Computed values

Crystal  Symmetry  System  Functional  Remark  Surface formation energy [J/m2]
praseodymium bismuth tin oxide PrBi7Sn6O24  P1, No. 1  (114)-oriented surface  DFT (r2SCAN)  may be polar  1.00
lutetium bismuth hafnium oxide Lu7Bi8HfO32  I4, No. 79  (110)-oriented surface  DFT (r2SCAN)  -  1.24